First-principles data

Formula, Case, Functional, Remark, ΔE_ads for the molecularly adsorbed state (negative = stable) [eV]
amorphous SiO₂ surface bearing 4.1 OH groups per nm², "bis(tert-butylimido)bis(dimethylamido)molybdenum adsorbed on a full inhibitor layer of butylphosphonic acid (bound by BuPO3H2 + OH* → PC4H10O3* + H2O; 3.4 per nm²), less one molecule per cell,, in-plane cell area 1.45 nm²", r2SCAN+rVV10, not checked against measurements; one patch of a glass that a learned potential made; the slab has a lower form, -1.00
amorphous Si₃N₄ surface with 4.3 NH₂ nm⁻² and 4.3 NH nm⁻², "tetrakis(dimethylamido)molybdenum adsorbed, in-plane cell area 1.16 nm²", ωB97M-V//r2SCAN+rVV10, not checked against measurements; one patch of a glass that a learned potential made; the reference surface relaxed to a lower form; the slab has a lower form, -0.95
pristine W(110), "Mo(CO)6 adsorbed on a full inhibitor layer of acetic acid (bound by AcOH → C2H3O2* + ½ H2; 7.4 per nm²), less one molecule per cell,, in-plane cell area 1.48 nm²", optB88-vdW//r2SCAN+rVV10, not checked against measurements, -0.46
pristine Ru(0001), "CF3C2H4SH adsorbed, in-plane cell area 1.01 nm²", r2SCAN+rVV10, -, -1.94